MACE-MPA-0 (machine-learned potential) predicts that Al3GaN4 (space group No. 186) has a ΔE_mix vs. P63mc GaN and P63mc AlN of 1.980 meV per atom.